Computed values

When the gas-phase reaction AlMe2(NC4H8) → AlMe2 + NC4H8 (NC4H8: pyrrolidino) is calculated with PBE0-D3(BJ), the d_reactant(Al-N), leaving ligand is 1.777 Å, the total bond order to the leaving ligand (Wiberg-Mayer analysis) is 0.93, the relaxed force constant of the breaking bond is 374 N/m, the QTAIM charge of the leaving ligand in the reactant is -0.80 e and the vertical electronic dissociation energy (unrelaxed fragments) is 400 kJ/mol.